MnScAlO$_{4}$ [Pnma] / r2SCAN+U / bulk modulus B$_{0}$: 135 GPa
aluminium dichloride [Pnna] / HSE06 / calculated smallest direct gap: 4.39 eV